Calculated properties

[AMSET (r2SCAN's bands fitted to HSE06's, with spin-orbit coupling)] BeLi6O4 in Cmcm, temperature: 300, bands: hse06, carriers: holes, doping: 19: AMSET-calculated hole mobility μ_h at 300 K = 15 cm² V⁻¹ s⁻¹, second-best-axis μ_p at 300 K computed with AMSET = 11 cm² V⁻¹ s⁻¹, fraction of hole scattering due to polar phonons in the pure crystal at 300 K = 84 %, polar optical phonon scattering rate of holes in the pure crystal at 300 K = 38.4 per ps, hole mobility at p = 10¹⁹ cm⁻³ and 300 K (AMSET) = 7 cm² V⁻¹ s⁻¹, p-type conductivity at p = 10¹⁹ cm⁻³ and 300 K (AMSET) = 11 S/cm
[AMSET (r2SCAN's bands fitted to HSE06's, with spin-orbit coupling)] HgCaO2 in R-3m, temperature: 300, bands: hse06, carriers: holes, doping: 19: AMSET-calculated hole mobility μ_h at 300 K = 17 cm² V⁻¹ s⁻¹, second-best-axis μ_p at 300 K computed with AMSET = 11 cm² V⁻¹ s⁻¹, fraction of hole scattering due to polar phonons in the pure crystal at 300 K = 95 %, polar optical phonon scattering rate of holes in the pure crystal at 300 K = 68.0 per ps, hole mobility at p = 10¹⁹ cm⁻³ and 300 K (AMSET) = 13 cm² V⁻¹ s⁻¹, p-type conductivity at p = 10¹⁹ cm⁻³ and 300 K (AMSET) = 21 S/cm
[AMSET in r2SCAN with spin-orbit coupling] rosiaite-type PbSb2O6, temperature: 300, carriers: holes, doping: 19: AMSET-calculated hole mobility μ_h at 300 K = 12 cm² V⁻¹ s⁻¹, Seebeck coefficient calculated with AMSET at 300 K and a hole concentration of 10¹⁹ cm⁻³ = 274 uV/K, maximum p-type power factor at 300 K from AMSET = 7.7 μW/(cm K²)
[AMSET (r2SCAN's bands fitted to HSE06's, with spin-orbit coupling)] GeSb2I2 in R-3m, temperature: 300, bands: hse06, carriers: holes, doping: 19: AMSET-calculated hole mobility μ_h at 300 K = 39 cm² V⁻¹ s⁻¹, second-best-axis μ_p at 300 K computed with AMSET = 45 cm² V⁻¹ s⁻¹, fraction of hole scattering due to polar phonons in the pure crystal at 300 K = 96 %, polar optical phonon scattering rate of holes in the pure crystal at 300 K = 110.6 per ps, hole mobility at p = 10¹⁹ cm⁻³ and 300 K (AMSET) = 82 cm² V⁻¹ s⁻¹, p-type conductivity at p = 10¹⁹ cm⁻³ and 300 K (AMSET) = 131 S/cm
[AMSET (r2SCAN's bands fitted to HSE06's, with spin-orbit coupling)] wolframite TaInO4 in P2/c, temperature: 300, bands: hse06, carriers: holes, doping: 19: AMSET-calculated hole mobility μ_h at 300 K = 7 cm² V⁻¹ s⁻¹, second-best-axis μ_p at 300 K computed with AMSET = 7 cm² V⁻¹ s⁻¹, fraction of hole scattering due to polar phonons in the pure crystal at 300 K = 97 %, polar optical phonon scattering rate of holes in the pure crystal at 300 K = 89.1 per ps, hole mobility at p = 10¹⁹ cm⁻³ and 300 K (AMSET) = 7 cm² V⁻¹ s⁻¹, p-type conductivity at p = 10¹⁹ cm⁻³ and 300 K (AMSET) = 12 S/cm
[AMSET in r2SCAN with spin-orbit coupling] Ga2InAsP2 in Imm2, temperature: 300, carriers: holes, doping: 19: AMSET-calculated hole mobility μ_h at 300 K = 406 cm² V⁻¹ s⁻¹, Seebeck coefficient calculated with AMSET at 300 K and a hole concentration of 10¹⁹ cm⁻³ = 206 uV/K, maximum p-type power factor at 300 K from AMSET = 13.5 μW/(cm K²)
[AMSET (r2SCAN's bands fitted to HSE06's, with spin-orbit coupling)] Li4ZnN2 in R-3m: AMSET-calculated hole mobility μ_h at 300 K = 38 cm² V⁻¹ s⁻¹, Seebeck coefficient calculated with AMSET at 300 K and a hole concentration of 10¹⁹ cm⁻³ = 391 uV/K, p-type conductivity at p = 10¹⁹ cm⁻³ and 300 K (AMSET) = 30 S/cm, second-best-axis μ_p at 300 K computed with AMSET = 41 cm² V⁻¹ s⁻¹, hole mobility at p = 10¹⁹ cm⁻³ and 300 K (AMSET) = 19 cm² V⁻¹ s⁻¹, polar optical phonon scattering rate of holes in the pure crystal at 300 K = 27.5 per ps
[AMSET in r2SCAN with spin-orbit coupling] La2O2Te in I4/mmm, temperature: 300, carriers: holes, doping: 19: AMSET-calculated hole mobility μ_h at 300 K = 22 cm² V⁻¹ s⁻¹, Seebeck coefficient calculated with AMSET at 300 K and a hole concentration of 10¹⁹ cm⁻³ = 247 uV/K, maximum p-type power factor at 300 K from AMSET = 11.2 μW/(cm K²)